r2SCAN run on Sn3P4 (C2/m, No. 12), Mössbauer signal from 119Sn nuclei finished: mean IS (vs. CaSnO3 or SnO2) = 2.23 mm/s
r2SCAN run on YbNi3 (R-3m) finished: theoretical band gap including spin-orbit coupling = 0.00 eV
r2SCAN run on BaPd2Sn2 (C2/m, No. 12) finished: dNN(Pd–Sn) = 2.68 Å, dNN(Ba–Pd) = 3.33 Å
r2SCAN+rVV10 run on Ba3La2UAs6 (C2/m, No. 12) finished: dNN(U–As) = 2.81 Å, dNN(La–As) = 3.08 Å, dNN(Ba–As) = 3.27 Å
r2SCAN run on Ti2Ga (P63/mmc, No. 194) finished: magnetic moment = 0.25 Bohr magnetons per atom
r2SCAN run on SrPt2Sn2 (C2/m, No. 12), Mössbauer signal from 119Sn nuclei finished: δIS (Sn, rel. to CaSnO3 or SnO2) = 1.81 mm/s, tin quadrupole splitting Δ = -1.18 mm/s, Sn-site Vzz = 14.2 ×10²¹ V/m², electric field gradient asymmetry η at the tin nucleus = 0.11
HSE06 run on Rb3LuF6 (C2/m, No. 12) finished: theoretical direct gap Eg^dir = 8.03 eV, theoretical band gap including spin-orbit coupling = 7.84 eV, theoretical lowest direct energy gap with spin–orbit effects = 7.84 eV
r2SCAN+U shifted to the HSE06 gap run on Rb3Pb2MnF9 (P-3m1, No. 164) finished: threshold energy for direct absorption of 1 per micrometer = 4.53 eV, theoretical excess of the optical onset over the energy gap = 0.30 eV, threshold energy for direct absorption of 10 per micrometer = 4.64 eV, absorption coefficient at 589 nm from direct transitions = 0.00 per μm, ideal solar cell efficiency for a 0.5 μm thick absorber with direct absorption only = 0.0 %
r2SCAN run on HfZrAl (P63/mmc, No. 194) finished: G-modulus = 62.9 GPa, modulus of elasticity in tension = 159 GPa, Poisson coefficient = 0.26, theoretical density = 8.15 g/cc, K = 112 GPa, universal anisotropy index A^U = 0.17
r2SCAN+U run on Tl4Ni7(PO4)6 (Cm, No. 8) finished: theoretical energy band gap = 3.45 eV
r2SCAN run on IrAuZn2 (P4/mmm, No. 123) finished: unscreened Drude plasma energy = 5.11 eV, lowest of the three principal unscreened plasma energies = 4.60 eV, lowest-energy plasmon = 13.79 eV, absorptance averaged over the solar spectrum in the opaque limit = 42 %, visible light transmittance of a 10 nm film = 25 %, hyperbolic bandwidth = 0.00 eV
r2SCAN+U run on perovskite MnVO3 (Pnma, No. 62) finished: conduction-band density-of-states effective mass = 3.0 m₀, electron effective density of states (Nc) at 300 K = 1.3e+20 cm⁻³, separation between the lowest conduction band and the next one of the same spin = 0.62 eV, hole effective mass = 4.6 m₀, DOS effective mass m*_DOS (holes) = 4.9 m₀, effective density of states in the valence band at 300 K = 2.8e+20 cm⁻³